Q: What does r2SCAN+rVV10 give for a free-standing (010) slab of antipolar orthorhombic (Pbca) Hf<sub>0.5</sub>Zr<sub>0.5</sub>O<sub>2</sub> with 6 cation layers (orientation referred to a 10.0 Å × 5.2 Å × 5.1 Å cell, cation planes alternately Hf and Zr, 2 surface O replaced 1:1 with NH per 51 Å² on each face) (remark: not checked against measurements; sensitive to the arrangement of H)?
A: The cation layer 1 effective coordination number (layers numbered from the higher-vacuum-level side) is 5.5, the cation layer 2 effective coordination number (layers numbered from the higher-vacuum-level side) is 6.7, the cation layer 3 effective coordination number (layers numbered from the higher-vacuum-level side) is 6.8, the cation layer 4 effective coordination number (layers numbered from the higher-vacuum-level side) is 6.8, the cation layer 5 effective coordination number (layers numbered from the higher-vacuum-level side) is 6.7 and the cation layer 6 effective coordination number (layers numbered from the higher-vacuum-level side) is 5.5.